HSE06 (relaxed in HSE06) predicts that one F atom replacing one O atom in amorphous In-Ga-Zn oxide (In:Ga:Zn atomic ratio 3:1:2) (on a threefold-coordinated O site with In neighbors at 2.09, 2.10 and 2.15 Å in the pristine host) (remark: a learned potential made the glass; not checked against measurements; one site in one model) has a Fermi level, counted upwards from the conduction band minimum, at which the ion takes two electrons and parts into a neutral O vacancy and a distant ion (charge +1) of 0.75 eV.

HSE06 (relaxed in HSE06) gives Cl on O's site in amorphous In-Zn oxide (In:Zn = 1:1) (at an O site originally bonded to Zn at 1.96 Å, In at 2.09 Å, In at 2.14 Å, Zn at 2.22 Å) (remark: a learned potential made the glass; not checked against measurements; one site in one model) a Fermi level, counted upwards from the conduction band minimum, at which the ion takes two electrons and parts into a neutral O vacancy and a distant ion (charge +1) of 0.68 eV.

HSE06 (relaxed in HSE06) gives one Cl atom replacing one O atom in amorphous In-Ga-Zn oxide (In:Ga:Zn atomic ratio 1:4:1) (3-fold O site, pre-defect distances 1.83/1.87 Å to Ga and 2.25 Å to In) (remark: a learned potential made the glass; not checked against measurements; one site in one model) a Fermi level, counted upwards from the conduction band minimum, at which the ion takes two electrons and parts into a neutral O vacancy and a distant ion (charge +1) of 0.06 eV.

HSE06 hybrid DFT predicts that F on O's site in amorphous InGaZnO4 of low density (4.75 g/cm³) (at an O site originally bonded to Ga at 1.82 Å, In at 2.15 Å, In at 2.16 Å) (remark: a learned potential made the glass; not checked against measurements; one site in one model) has a Fermi level, counted upwards from the conduction band minimum, at which the ion takes two electrons and parts into a neutral O vacancy and a distant ion (charge +1) of 0.15 eV.

DD-PBE0 gives chlorine substituting for oxygen in amorphous gallium zinc oxide with Ga:Zn = 5:1 (on a threefold-coordinated O site with Ga neighbors at 1.84, 1.92 and 1.96 Å in the pristine host) (remark: a learned potential made the glass; not checked against measurements; one site in one model) a Fermi level, counted upwards from the conduction band minimum, at which the ion takes two electrons and parts into a neutral O vacancy and a distant ion (charge +1) of -0.37 eV.

DD-PBE0 predicts that chlorine substituting for oxygen in amorphous indium gallium oxide with In:Ga = 1:5 (O site, originally CN = 4 with r(O–Ga) = 1.89, 1.93, 2.06, 2.28 Å) (remark: a learned potential made the glass; not checked against measurements; one site in one model; includes a lasting rearrangement of the glass; a lower form of another sort isn't counted) has a Fermi level, counted upwards from the conduction band minimum, at which the ion takes two electrons and parts into a neutral O vacancy and a distant ion (charge +1) of -0.32 eV.

HISS gives fluorine substituting for oxygen in amorphous indium gallium oxide with In:Ga = 2:1 (O site with Ga–O = 1.83 Å and In–O = 2.03, 2.11 Å before defect formation) (remark: a learned potential made the glass; not checked against measurements; one site in one model) a Fermi level, counted upwards from the conduction band minimum, at which the ion takes two electrons and parts into a neutral O vacancy and a distant ion (charge +1) of 0.51 eV.

r2SCAN meta-GGA predicts that chlorine substituting for oxygen in amorphous indium gallium oxide with In:Ga = 1:2 (3-fold O site, pre-defect distances 1.84/1.88 Å to Ga and 2.17 Å to In) (remark: a learned potential made the glass; not checked against measurements; one site in one model; may include the glass's own relaxation) has a Fermi level, counted upwards from the conduction band minimum, at which the ion takes two electrons and parts into a neutral O vacancy and a distant ion (charge +1) of 0.72 eV.

HISS gives chlorine substituting for oxygen in amorphous indium zinc oxide with In:Zn = 1:2 (O site, first shell in the undefected cell: 2 Zn at 2.02, 2.04 Å + 2 In at 2.09, 2.16 Å) (remark: a learned potential made the glass; not checked against measurements; one site in one model) a Fermi level, counted upwards from the conduction band minimum, at which the ion takes two electrons and parts into a neutral O vacancy and a distant ion (charge +1) of -0.02 eV.

HSE06 hybrid DFT gives one F atom replacing one O atom in amorphous In-Ga-Zn oxide (In:Ga:Zn atomic ratio 2:1:1) (O site with Ga–O = 1.87 Å and In–O = 2.05, 2.14 Å before defect formation) (remark: a learned potential made the glass; not checked against measurements; one site in one model) a Fermi level, counted upwards from the conduction band minimum, at which the ion takes two electrons and parts into a neutral O vacancy and a distant ion (charge +1) of 0.55 eV.

DD-PBE0 predicts that one F atom replacing one O atom in amorphous In-Ga-Zn oxide (In:Ga:Zn atomic ratio 1:1:2) (O site with Zn–O = 1.97 Å and In–O = 2.12, 2.17, 2.30 Å before defect formation) (remark: a learned potential made the glass; not checked against measurements; one site in one model) has a Fermi level, counted upwards from the conduction band minimum, at which the ion takes two electrons and parts into a neutral O vacancy and a distant ion (charge +1) of -0.19 eV.

DD-PBE0 predicts that one F atom replacing one O atom in amorphous In-Ga-Zn oxide (In:Ga:Zn atomic ratio 4:2:3) (threefold O site in the pristine host, with Ga at 1.80 Å, Zn at 1.89 Å and In at 2.14 Å) (remark: a learned potential made the glass; not checked against measurements; one site in one model) has a Fermi level, counted upwards from the conduction band minimum, at which the ion takes two electrons and parts into a neutral O vacancy and a distant ion (charge +1) of 0.21 eV.